Computed values

formula & system & functional & remark & result \\
\hline
In atom at the [1$\bar{1}$00]-axis symmetric tilt grain boundary on the (11$\bar{2}$2) plane of hcp Ru & solute at the most compressed Ru site of the GB, 1 atom per 0.95 nm² & r2SCAN meta-GGA & this method missed its lab check & dopant or impurity segregation energy, bulk Ru substitutional site as zero (negative if trapped) -0.08 eV \\
hafnium at the coincidence-lattice interface of ruthenium (0001) with the titanium-terminated (111) face of TiN & solute coverage 1 atom per 1.01 nm², 16:13 coincidence cell, 13.9° rotation, TiN strained 0.3% and 0.3% & RPBE & not checked against measurements; an idealized interface, with no sites tried inside the TiN & impurity segregation energy from substitutional solution in bulk ruthenium, energetically most favourable site (negative if bound) -0.27 eV \\